Computed values

| formula | symmetry | case | theory | result |
|---|---|---|---|---|
| hexagonal Hf2BSe | P63/mmc, #194 | - | LDA | density 11.57 g/cm³; states at Fermi level 0.44 per eV per atom |
| tetragonal Al2RhFe | I4/mmm, #139 | - | r²SCAN | density 6.81 g/cm³; cohesive energy 5.00 eV/atom; states at Fermi level 0.225 per eV per atom |
| orthorhombic SnCsBr2F | Cmcm, #63 | - | r²SCAN | volume 34.9 Å³/atom |
| Y2GeS | R-3m | temperature: 300 | PET-OMAD, anharmonic (SCPH), on a structure that the potential relaxed and DFT didn't | lowest static frequency in the superlattice at 300 K by SCPH in a learned potential 67 cm⁻¹; static frequency of the softest mode that doubles the cell at 300 K by SCPH in a learned potential 72 cm⁻¹; anharmonicity σ, with zero-point motion, at 300 K by SCPH in a learned potential 0.18; vibrational free energy at 300 K by SCPH in a learned potential -16.1 meV per atom; temperature from which it is stable by SCPH in a learned potential 0.0 K; anharmonicity σ, without zero-point motion, at 300 K by SCPH in a learned potential 0.18 |